Compound, Case, Method, Remark, "Si 2p3/2 binding energy (referenced to the vacuum level of the adsorbate-free surface, calibrated to one measured line) [eV]"
bare α-Al2O3(0001), "Si atom (bonded to 2 H and 2 N, and to O of the surface) of intact adsorbed SiH2(NHtBu)2, coverage 0.73 per nm²", HSE06 ΔSCF on r2SCAN+rVV10 geometries, "its lab check passed, but had no case like this; partly dissociated, with a bond stretched by over 18%; a bond of the surface opens", 106.69